{"compound": "one indium atom incorporated in MnP-type RhSi at the rhodium lattice site 3.3 Å below the (011) surface terminated by silicon", "system": "axes b < a < c", "method": "rev-vdW-DF2", "remark": "a whole plane shifted sideways, so it may depend on the slab's size", "height of the indium atom over the uppermost atoms of the pristine surface [angstrom]": -3.11, "off-site displacement of In [angstrom]": 0.21, "distance between In and the closest Si atom [angstrom]": 2.62, "distance between In and the closest Rh atom [angstrom]": 2.76, "Bader effective charge of In [e]": 0.49, "largest shift in a host atom's position [angstrom]": 0.46}
{"compound": "single In_Al defect 4.0 Å beneath the Al-terminated Al3Ta(110) surface", "method": "rev-vdW-DF2", "height of the indium atom over the uppermost atoms of the pristine surface [angstrom]": -3.93, "off-site displacement of In [angstrom]": 0.04, "distance between In and the closest Ta atom [angstrom]": 2.77, "distance between In and the closest Al atom [angstrom]": 2.89, "Bader effective charge of In [e]": -0.54, "largest shift in a host atom's position [angstrom]": 0.12}
{"compound": "In incorporated at one Si lattice site lying 4.2 Å under the mixed Ru/Si termination of CsCl-type RuSi(110)", "method": "rev-vdW-DF2", "height of the indium atom over the uppermost atoms of the pristine surface [angstrom]": -4.19, "off-site displacement of In [angstrom]": 0.03, "distance between In and the closest Ru atom [angstrom]": 2.62, "distance between In and the closest Si atom [angstrom]": 2.94, "Bader effective charge of In [e]": 0.66, "largest shift in a host atom's position [angstrom]": 0.17}
{"compound": "In in place of one Ir atom 2.2 Å below the stepped Ir(211) surface", "method": "rev-vdW-DF2", "height of the indium atom over the uppermost atoms of the pristine surface [angstrom]": -2.26, "off-site displacement of In [angstrom]": 0.01, "distance between In and the closest Ir atom [angstrom]": 2.69, "Bader effective charge of In [e]": 0.92, "largest shift in a host atom's position [angstrom]": 0.09}